[r2SCAN+rVV10] AgIn₄SbSe₈ in #160: reflectivity (450 nm) = 33 %, reflectivity (550 nm) = 34 %, reflectivity (633 nm) = 34 %, reflectivity (650 nm) = 33 %
[DFT (r2SCAN)] ScAlSi in #63: reflectivity (450 nm) = 51 %, reflectivity (550 nm) = 56 %, reflectivity (633 nm) = 56 %, reflectivity (650 nm) = 56 %
[DFT (r2SCAN)] silver indium selenide in #166: reflectivity (450 nm) = 46 %, reflectivity (550 nm) = 36 %, reflectivity (633 nm) = 34 %, reflectivity (650 nm) = 33 %
[DFT (r2SCAN)] D022-scandium trialuminide: reflectivity (450 nm) = 60 %, reflectivity (550 nm) = 53 %, reflectivity (633 nm) = 43 %, reflectivity (650 nm) = 42 %